formula & space group & functional & DOS within ~0.4 eV of E_F [states/eV per atom] \\
\hline
Al1 As1 Ga1 N1 & Pmm2, no. 25 & DFT (PBE) & 0.154 \\